Computed values

When the second intermediate in the aqueous cleavage of the Si-Si bond of SiH2-SiH2 in the ring SiH2(SiH2)5 (a cluster model of amorphous silicon) by OH⁻ (3 further explicit waters, etchant at 1 mol/L, associative path; at this point: with the bond broken and a new group on the center) is calculated with ωB97M-V/SMD//B3LYP-D4, the IAO charge on the central Si atom is 0.85 e, the partial charge on the leaving silicon from intrinsic atomic orbital analysis is -0.30 e and the Wiberg bond index (WBI) for the new Si-O bond is 0.74. When Pt on Si's site in β-Si3N4 (space group P63/m) (charge -4, Pt relaxed off the site, no free-carrier scattering, 1e20 defects/cm³, averaged over directions) is calculated with r2SCAN + T-matrix and Boltzmann transport (remark: this method missed its lab check on dopants that give free carriers; the defect's scattering is probably a little low; this method makes the pure crystal's conductivity far too high), the κph at 300 K for a 20 nm phonon-boundary scattering length is 13.8 W m⁻¹ K⁻¹, the κph at 300 K for a 100 nm phonon-boundary scattering length is 21.5 W m⁻¹ K⁻¹ and the κph at 300 K for a 1000 nm phonon-boundary scattering length is 28.5 W m⁻¹ K⁻¹. We ran ωB97M-V//ωB97X-D3(BJ) on the gas-phase dissociation WCl2Br3 → WCl2Br2 + Br (remark: not checked against measurements) and found that its bond dissociation energy at 0 K is 1.86 eV. When the reaction SiH2Cl2(g) → SiHCl2* + H* (dissociative adsorption; SiHCl2 goes to the Ge atom and H to the Si atom) at two neighbouring rebonded atoms at a step's foot (bare Si and bare Ge) on otherwise H-covered Si(001)-2×1 with rebonded SB steps (4.73 nm² cell) is calculated with r2SCAN+rVV10, the Si–Ge distance for the bond formed in the reaction, in the product is 2.37 Å and the H–Si distance for the bond formed in the reaction, in the product is 1.49 Å. We ran harmonic transition-state theory on RPBE//rev-vdW-DF2 on the elementary step N(CH3)2* → CH3NCH2* + H* at the N/Ti-terminated (100) surface of TiN (remark: the saddle has no imaginary mode on a rigid slab) and found that its log10(k1/s⁻¹), forward step, T = 200 °C is 1.1, its log10(k1/s⁻¹), forward step, T = 300 °C is 3.1, its log10(k1/s⁻¹), forward step, T = 400 °C is 4.4 and its base-10 logarithm of the per-site reverse rate constant in s⁻¹ at 300 °C and unit coverages is 11.6. When the electron-attachment-induced fragmentation of vapor-phase ZrCl2(OH) into ZrCl(OH)⁻ and neutral Cl is calculated with r2SCAN-D4//ωB97X-D3(BJ) (remark: not checked against measurements), the thermodynamic threshold (T = 0 K) is 4.52 eV. We ran LAK with a full core hole on r2SCAN geometries on an O atom (neighbours Ga at 1.85 Å (which has 5 O), Ga at 1.85 Å (5 O), Ga at 1.96 Å (5 O)) in Ga2O3 in the amorphous state (defect-free quenched configuration #2, spectral broadening 1 eV, measured ZnO peak used as the energy calibration standard) (remark: such values missed their lab check; a learned potential made the glass) and found that its leading-edge position of the O K-edge XAS at σ_abs = 0.25 Mb is 532.72 eV, its absorption-weighted mean photon energy ⟨E⟩ at the O K edge from 528 to 548 eV is 539.22 eV, its O K-edge XAS peak position (1st of 3 peaks) is 534.5 eV, its E_peak (O K-edge XAS, 2nd of 3 peaks) is 539.2 eV and its photon energy at the 3rd of 3 O K-edge absorption maxima is 547.1 eV. We ran ωB97M-V//ωB97X-D3(BJ) on dissociative ionization of gaseous SnH(OH)3 by electron impact to give SnH(OH)2 + OH⁺ + 2 e⁻ (remark: not checked against measurements) and found that its thermodynamic threshold (T = 0 K) is 16.87 eV. When the reaction NiO(Cp)* → NiO* + (Cp)* on Ni(111) is calculated with rev-vdW-DF2 (remark: this method missed its lab check), the activation barrier relative to the adsorbed reactant is 0.46 eV. We ran ωB97M-V//ωB97X-D3(BJ) on the reactant complex of the gas-phase protolysis PtCl2(CO)2 + CH3OH → Pt(CH3O)Cl(CO)2 + HCl (singlet) (remark: not checked against measurements) and found that its enthalpy at 298 K with respect to the infinitely separated reactants is -26.0 kJ/mol. We ran RPBE//rev-vdW-DF2 on the reaction Al(CH3)* → Al* + CH3* on Al-terminated γ-TiAl(110) (remark: this method puts whole depositions too far uphill) and found that its ΔrE for separately adsorbed species is 1.13 eV. We ran r2SCAN+rVV10 on RP-phase Sr3Ti2O7 co-doped with 2 La and 2 Na at the Sr site per 2 f.u. (lowest arrangement found, stress-free, space group Cc) (remark: not checked against measurements) and found that its effective coordination number (ECN) of lanthanum is 10.3, its max. La displacement from ideal site is 0.12 Å, its average Sr–ligand bond length is 2.611 Å, its shortest bond distance involving strontium is 2.392 Å, its effective coordination number (ECN) of strontium is 7.5 and its max. Sr displacement from ideal site is 0.14 Å. When the reaction Mo(NtBu)2(NMe2)2 → Mo(NtBu)(NMe2)2* + NtBu* (Mo(NtBu)2(NMe2)2 = bis(tert-butylimido)bis(dimethylamido)molybdenum) at a full inhibitor layer of butanal (bound by butanal → C4H7O* + ½ H2; 4.0 per nm²) on W (110), bare (lateral cell area: 1.48 nm²) is calculated with r2SCAN+rVV10 (remark: not checked against measurements; from a constrained structure, not a true saddle; its electronic state is in doubt), the ETS relative to the separated reactants is 6.02 eV, the barrier height measured from the adsorbed state is 6.75 eV and the increase in TS energy caused by the inhibitor, relative to the uninhibited surface, each at its best site is 11.20 eV. We ran ωB97X-D3(BJ) on gaseous GeMe3(OiPr) (name: isopropoxytrimethylgermane) and found that its Hirshfeld charge of the germanium atom is 0.46 e, its min. Hirshfeld charge per Me ligand is -0.09 e, its maximum Hirshfeld charge on a single methyl ligand is -0.07 e and its sum of Hirshfeld atomic charges over the isopropoxido ligand is -0.21 e. When a Cl atom (in Cl3Ti; bonded to Ti) of the adsorbed product of the step TiCl4 → TiCl3* + Cl* on Ru(0001)-(2×2) with 0.25 ML of O in hcp sites (adsorbate coverage of 0.99 per nm²) is calculated with r2SCAN ΔSCF on r2SCAN+rVV10 geometries (remark: not checked against measurements; the product may have lower forms), the Cl 2p3/2 BE shift (after adding the work function of the surface without adsorbates, reference: Cl attached to Ti in TiCl4 vapor) is -2.71 eV, the Cl 2p3/2 XPS shift due to initial-state effects, relative to Ti-bound Cl in TiCl4 vapor, after adding the work function of the surface without adsorbate is -0.79 eV and the final-state relaxation contribution to the Cl 2p3/2 chemical shift from chlorine bonded to titanium in the free TiCl4 molecule, vacuum-referenced by adding the adsorbate-free surface's work function is -1.92 eV. We ran ωB97X-D3(BJ) on gaseous SiH3(NSi2H6)⁺ (doublet, cation of: trisilylamine (TSA)) and found that its largest H-Si-N angle (at the central atom) is 106 degrees. When the Ni vacancy on Ni-terminated δ-Ni2Si(100) (unreconstructed surface, lowest-energy termination) is calculated with GGA-PBEsol (remark: not checked against measurements), the effective energy of formation at 300 °C with respect to the bulk stoichiometric crystal is 0.12 eV. We ran HSE06 on r2SCAN geometries on an O atom (bonded to 3 Ga; 3.82 Å from the defect) at interstitial H (charge -1; as H on metal; nearest metals Zn at 1.7 Å, Ga at 1.9 Å, Zn at 2.6 Å, Ga at 2.9 Å and In at 3.0 Å) in amorphous 1:2:1 indium-gallium-zinc oxide (remark: such values missed their lab check; a learned potential made the glass; usually not the lowest form at this charge; includes a lasting rearrangement of the glass) and found that its ¹⁷O quadrupolar coupling constant C_Q is 5.81 MHz. We ran PBEsol ΔSCF on r2SCAN+rVV10 geometries on a C atom (in a molecule with no bond to the surface; bonded to N and 3 C; one of 2 alike) of intact adsorbed SiH2(NHtBu)2 on amorphous SiO2 with 4.1 OH per nm² (coverage 0.69 per nm²) (remark: not checked against measurements; one small patch, and a learned potential made the glass; the surface is metastable, as it has a lower form) and found that its core-level C 1s binding-energy shift (relative to C bonded to N and 3 C in gaseous SiH2(NHtBu)2) is -0.38 eV. When the gas-phase dissociation SiCl2(NHtBu)⁻ → SiCl(NHtBu)⁻ + Cl is calculated with ωB97M-V//ωB97X-D3(BJ) (remark: not checked against measurements), the ΔE_diss(0 K) is 4.82 eV. When an O atom (bonded to 1 Ga and 2 Zn at 1.86 to 1.91 Å) in amorphous 1:3:2 indium-gallium-zinc oxide (defect-free, melt-quenched sample 4) is calculated with r²SCAN (remark: such values missed their lab check; a learned potential made the glass), the ¹⁷O quadrupolar coupling constant C_Q is 4.42 MHz and the quadrupole asymmetry parameter η is 0.25. When an H atom (neighbours In at 1.81 Å (which has 5 O), Zn at 1.81 Å (4 O); nearest O at 2.63 and 2.86 Å) at an O vacancy holding one H (charge 0; as H on metal; the missing O was bonded to 1 In, 1 Ga and 1 Zn; nearest metals Zn at 1.7 Å, In at 2.0 Å, Ga at 2.4 Å, Ga at 3.4 Å and Ga at 3.6 Å) in InGaZnO4 quenched into the amorphous state at 3 K ps⁻¹ is calculated with HSE06 on r2SCAN geometries (remark: not checked against measurements; a learned potential made the glass; this form is never the stable one in HSE06), the ¹H Fermi contact hyperfine coupling is 5.1 MHz, the ¹H hyperfine coupling tensor principal component (smallest in magnitude) is 4.0 MHz, the ¹H hyperfine interaction along the principal axis of second-strongest coupling is 4.5 MHz and the largest-magnitude principal value of the ¹H hyperfine tensor is 6.7 MHz. When the elementary step CH3CHCH2* → CH2CHCH2* + H* at the Al/Co-terminated (110) surface of CoAl is calculated with RPBE//rev-vdW-DF2 (remark: not checked against measurements), the ΔrE for separately adsorbed species is -0.10 eV. When one Cl2 molecule in amorphous SiOCN with 11 at.% H (Si40O40N18C10H14 model) (energetically preferred site in one glass model, centered 3.14 Å from the nearest atom of the unperturbed network, closest approach Cl–H at 2.40 Å) is calculated with rev-vdW-DF2 on r2SCAN+rVV10 geometries (remark: not checked against measurements; the glass is a bond-switching model; for the intact gas, which may also react with the glass), the energy of solution from the gas phase (negative if energetically favourable) is -0.79 eV.